Simulation summary

Calculations on the reaction Ge-O + HCl → Ge-Cl + H-O of one molecule with one Ge-O bond in amorphous GeO2 (at one 1.74 Å bond picked for a low product, with the attacked Ge bonded to 4 O, and the leaving O to 2 Ge at an angle of 136° to the bond) with PBE0-D3(BJ) on r²SCAN+rVV10 geometries (remark: barely checked against measurements; a learned potential made the glass; probably about 0.2 eV too low, to judge by coupled cluster on molecules; the attacked bond doesn't fully break) yield a TS energy (relative to the isolated molecule and bare glass) of 0.31 eV and a ΔE‡ relative to the molecule's lowest minimum beside the bond of 0.76 eV.

Calculations on the reaction Si-O + H2 → Si-H + H-O of one molecule with one Si-O bond in a-Si4O5N2 (mean over 3 typical bonds) with r²SCAN+rVV10 (remark: barely checked against measurements; a learned potential made the glass; probably about 0.2 eV too low, to judge by coupled cluster on molecules; at some sites the attacked bond doesn't fully break) yield a TS energy (relative to the isolated molecule and bare glass) of 2.65 eV and a ΔE‡ relative to the molecule's lowest minimum beside the bond of 2.68 eV.

With rev-vdW-DF2 on r²SCAN+rVV10 geometries, we obtain for the reaction Si-O + H2S → Si-SH + H-O of one molecule with one Si-O bond in carbon-bridged OSG (SiCOH) with bridging CH2:O = 1:3 (model Si32C16O48H32) (at one 1.62 Å bond picked as typical, with the attacked Si bonded to 4 O, and the leaving O to 2 Si at an angle of 136° to the bond) (remark: barely checked against measurements; the glass is a bond-switching model; probably about 0.2 eV too low, to judge by coupled cluster on molecules; leaves out any barrier to the bond's final parting) a TS energy (relative to the isolated molecule and bare glass) of 2.19 eV and a ΔE‡ relative to the molecule's lowest minimum beside the bond of 1.76 eV.

With PBE0-D3(BJ) on r²SCAN+rVV10 geometries, we obtain for the reaction Al-O + H2 → Al-H + H-O of one molecule with one Al-O bond in a-LaAlO3 (at one 1.76 Å bond picked for a low transition state, with the attacked Al bonded to 4 O, and the leaving O to 1 Al and 3 La at angles of 84°, 123° and 131° to the bond) (remark: barely checked against measurements; a learned potential made the glass; other bonds change too; probably about 0.2 eV too low, to judge by coupled cluster on molecules; the search is unsure in glasses with a metal; the attacked bond doesn't fully break; a higher saddle may lie on the way) a TS energy (relative to the isolated molecule and bare glass) of 0.92 eV.

With r²SCAN on r²SCAN+rVV10 geometries, we obtain for the reaction Si-O + H2 → Si-H + H-O of one molecule with one Si-O bond in densified a-SiO2 (at one 1.65 Å bond picked for a low transition state, with the attacked Si bonded to 4 O, and the leaving O to 2 Si at an angle of 124° to the bond) (remark: barely checked against measurements; the glass is a bond-switching model; probably about 0.2 eV too low, to judge by coupled cluster on molecules) a TS energy (relative to the isolated molecule and bare glass) of 1.90 eV and a ΔE‡ relative to the molecule's lowest minimum beside the bond of 1.45 eV.

Calculations on the etch step (*Ge)2GeI2 + I(g) → (*Ge)GeI3 + *Ge• (I• breaking the Ge-Ge back bond; once the site has reacted with 1 HI) on H-terminated Ge(111) with one H per top-layer Ge atom (1.25 nm² cell) with RPBE//r²SCAN+rVV10 (remark: r2SCAN+rVV10 missed its lab check on barriers; its electronic state is in doubt; semilocal DFT tends to lower or remove radicals' barriers; without the halogen atom's spin-orbit coupling) yield an energy of the transition state relative to the isolated reactants of 0.06 eV.

Calculations on the reaction Si-O + HCl → Si-Cl + H-O of one molecule with one Si-O bond in amorphous SiOCN network in which 11% of the atoms are hydrogen (simulation cell Si40O40N18C10H14) (at one 1.62 Å bond picked for a low transition state, with the attacked Si bonded to 3 O and 1 N, and the leaving O to 2 Si at an angle of 111° to the bond) with r²SCAN+rVV10 (remark: barely checked against measurements; the glass is a bond-switching model; probably about 0.2 eV too low, to judge by coupled cluster on molecules; the attacked bond doesn't fully break) yield a TS energy (relative to the isolated molecule and bare glass) of 0.51 eV and a ΔE‡ relative to the molecule's lowest minimum beside the bond of 0.94 eV.

Calculations on the reaction Mg-O + NH3 → Mg-NH2 + H-O of one molecule with one Mg-O bond in a-MgSiO3 (at one 2.19 Å bond picked as typical, with the attacked Mg bonded to 6 O, and the leaving O to 1 Si and 3 Mg at angles of 90°, 90° and 99° to the bond) with r²SCAN on r²SCAN+rVV10 geometries (remark: barely checked against measurements; a learned potential made the glass; other bonds change too; probably about 0.2 eV too low, to judge by coupled cluster on molecules; the search is unsure in glasses with a metal; leaves out any barrier to the bond's final parting; a higher saddle may lie on the way) yield a TS energy (relative to the isolated molecule and bare glass) of 2.21 eV.

With r²SCAN+rVV10, we obtain for the ligand transfer F* + TiCl4 → Cl* + TiFCl3, which hands Cl to a top Y atom (originally bonded to 3 O and 3 F) on fluorinated bixbyite Y2O3(111) with 3.1 F/nm² (1.94 nm² cell) (remark: this method missed its lab check on barriers; the products lie above the transition state; the saddle covers only part of the step) an energy of the transition state relative to the isolated reactants of -1.51 eV.

With HSE06-D3(BJ)//r²SCAN+rVV10, we obtain for the etch step (*NH)2(*O)Si(OH) + HF(g) + NH3(g) → (*NH)2SiF(OH) + *OH + NH3(g) (HF breaking the Si-O back bond, with NH3 as the proton's relay) on a-Si2N2O with coverages of 1.7 nm⁻² for NH2, 3.4 nm⁻² for OH and 3.4 nm⁻² for NH (at the Si that starts bonded to O at 1.62, O at 1.66, N at 1.70 and N at 1.73 Å, whose 1.66 Å bond breaks, 1.18 nm² cell) (remark: r2SCAN+rVV10 missed its lab check on barriers; a higher saddle may lie on the way; its edge-sharing tetrahedra may be unusually reactive; one patch of a glass that a learned potential made; one site of one small amorphous model; the surface is metastable, as it has a lower form) an E(TS) − E(separated reactants) of -0.21 eV and an Ea,rev (from adsorbed products) of 1.09 eV.

With HSE06-D3(BJ)//r²SCAN+rVV10, we obtain for the reaction CH3(g) + H* → CH4(g) (abstraction by a radical) at a surface N adatom on AlN(0001) 2×2 (N adatoms, H-covered) (1.00 nm² cell) (remark: r2SCAN+rVV10 missed its lab check on barriers; a higher saddle may lie on the way; the barrier may be largely the molecule's release from another site) an apparent activation energy (TS relative to the separated reactants) of 0.49 eV and an Ea,rev (from adsorbed products) of 0.17 eV.

With r²SCAN on r²SCAN+rVV10 geometries, we obtain for the reaction Hf-O + H2S → Hf-SH + H-O of one molecule with one Hf-O bond in a-HfSiO4 (mean over 3 typical bonds) (remark: barely checked against measurements; a learned potential made the glass; probably about 0.2 eV too low, to judge by coupled cluster on molecules; the search is unsure in glasses with a metal; many such bonds gave no path; at some sites the attacked bond doesn't fully break; at some sites it includes a lasting rearrangement of the glass) a TS energy (relative to the isolated molecule and bare glass) of 1.98 eV.

With HSE06-D3(BJ)//r²SCAN+rVV10, we obtain for the reaction O-AlEt2* + O3 → O-AlEt(CH2CH2-OOOH)* (oxidant's insertion; following O-H* + AlEt3 → O-AlEt2* + C2H6; the grafted Al is bonded to one O and one OH of the surface) on hydroxylated (0001) surface of α-Al2O3 with a bridging OH density of 15.3 nm⁻² (1.37 nm² cell) (remark: not checked against measurements; a barrierless path may exist; a lower path may exist; one determinant describes ozone poorly) an apparent activation energy (TS relative to the separated reactants) of -0.05 eV and an Ea,rev of 2.27 eV.

Calculations on the reaction O-Ga(NMe2)2* + H2O → O-Ga(NMe2)(OH)* + HNMe2 (co-reactant's ligand exchange; following O-H* + Ga(NMe2)3 → O-Ga(NMe2)2* + HNMe2; the grafted Ga is bonded to one O and one OH of the surface) on hydroxylated rutile-phase SnO2(110) bearing 4.7 terminal and 4.7 bridging OH groups per nm² (1.29 nm² cell) with RPBE//r²SCAN+rVV10 (remark: r2SCAN+rVV10 missed its lab check on barriers; a barrierless path may exist; other bonds change too; sensitive to the slab's thickness; the reference surface relaxed to a lower form; the starting surface has a lower form; the surface rearranged as it relaxed) yield an apparent activation energy (TS relative to the separated reactants) of 0.70 eV.

Calculations on the reaction La-O + H2O → La-OH + H-O of one molecule with one La-O bond in amorphous La2Hf2O7 (at one 2.42 Å bond picked for a low transition state, with the attacked La bonded to 6 O, and the leaving O to 1 Hf and 2 La at angles of 104° and 131° to the bond) with rev-vdW-DF2 on r²SCAN+rVV10 geometries (remark: barely checked against measurements; a learned potential made the glass; other bonds change too; probably about 0.2 eV too low, to judge by coupled cluster on molecules; the search is unsure in glasses with a metal; the attacked bond doesn't fully break; the energy may include a settling of the glass) yield a TS energy (relative to the isolated molecule and bare glass) of -0.75 eV.

With r²SCAN+rVV10, we obtain for the reaction Al-O + NH3 → Al-NH2 + H-O of one molecule with one Al-O bond in a-Al3O3N (lowest found in a search over such bonds) (remark: barely checked against measurements; a learned potential made the glass; probably about 0.2 eV too low, to judge by coupled cluster on molecules; the search is unsure in glasses with a metal; the attacked bond doesn't fully break; a higher saddle may lie on the way) a TS energy (relative to the isolated molecule and bare glass) of 0.99 eV.